{"compound": "(010)-oriented Ag2Cu3In surface", "space_group": "Cm", "system": "9.1 Å thick layer", "method": "N12", "density of states within about 0.2 eV of the Fermi level [states/eV per atom]": 0.387}
{"compound": "Sr2MgZn", "system": "(110) film, about 8 Å thick", "method": "PBEsol+D3(BJ)", "remark": "doubtful", "density of states within about 0.2 eV of the Fermi level [states/eV per atom]": 1.155}
{"compound": "(100)-oriented LaPdMnGe2 surface", "space_group": "I-4m2", "system": "4.2 Å thick layer", "method": "HISS", "density of states within about 0.2 eV of the Fermi level [states/eV per atom]": 0.299, "spin polarisation near the Fermi level [%]": 59.86, "largest spin moment on one atom [μB]": 4.315}
{"compound": "(10-10)-oriented Zr2NbCN2 surface", "space_group": "P-3m1", "system": "11.1 Å thick layer", "method": "DFT (PBEsol)", "density of states within about 0.2 eV of the Fermi level [states/eV per atom]": 0.403}
{"compound": "(10-10)-oriented TiRhAs surface", "space_group": "P-62m", "system": "22.3 Å thick layer", "method": "OFR2", "density of states within about 0.2 eV of the Fermi level [states/eV per atom]": 0.670}
{"compound": "(10-10)-oriented HfCu2Al surface", "space_group": "P63/mmc", "system": "7.2 Å thick layer", "method": "BEEF-vdW", "density of states within about 0.2 eV of the Fermi level [states/eV per atom]": 0.548}
{"compound": "(100)-oriented La3FeC3 surface", "space_group": "Cmcm", "system": "8.6 Å thick layer", "method": "DFT (PBEsol)", "density of states within about 0.2 eV of the Fermi level [states/eV per atom]": 0.778, "spin polarisation near the Fermi level [%]": 2.68, "largest spin moment on one atom [μB]": 0.907}
{"compound": "(100)-oriented ScFe4As2 surface", "space_group": "P42/mnm", "system": "6.9 Å thick layer", "method": "MGGAC", "density of states within about 0.2 eV of the Fermi level [states/eV per atom]": 0.525, "spin polarisation near the Fermi level [%]": -47.41, "largest spin moment on one atom [μB]": 2.872}
{"compound": "Y3AgAl3Ge2", "space_group": "P-62m", "method": "BLYP", "density of states within about 0.2 eV of the Fermi level [states/eV per atom]": 0.462}
{"compound": "LaYBi", "space_group": "P4/nmm", "method": "DFT (LDA)", "density of states within about 0.2 eV of the Fermi level [states/eV per atom]": 1.010}
{"compound": "(001)-oriented r-TiAl2 surface", "system": "12.1 Å thick layer", "method": "DFT (r2SCAN)", "density of states within about 0.2 eV of the Fermi level [states/eV per atom]": 0.457}
{"compound": "(100)-oriented BaPtIn3 surface", "space_group": "P4/nmm", "system": "9.6 Å thick layer", "method": "r2SCAN+SOC", "density of states within about 0.2 eV of the Fermi level [states/eV per atom]": 0.562}
{"compound": "PtHg", "system": "(110)-oriented film, around 8 angstroms thick, outermost mercury swapped out for silver", "method": "DFT (r2SCAN)", "density of states within about 0.2 eV of the Fermi level [states/eV per atom]": 0.457}
{"compound": "MgAg3", "space_group": "P63/mmc", "system": "(0001) surface, 9.5 Å film", "method": "AM05", "remark": "doubtful", "density of states within about 0.2 eV of the Fermi level [states/eV per atom]": 0.309}
{"compound": "(100)-oriented BiSb3Te6 surface", "space_group": "Imm2", "system": "8.7 Å thick layer", "method": "AM05", "remark": "doubtful", "density of states within about 0.2 eV of the Fermi level [states/eV per atom]": 0.326}
{"compound": "(110)-oriented Pt2Ni3B2 surface", "space_group": "C2/m", "system": "8.4 Å thick layer", "method": "DFT (PBEsol)", "density of states within about 0.2 eV of the Fermi level [states/eV per atom]": 0.647}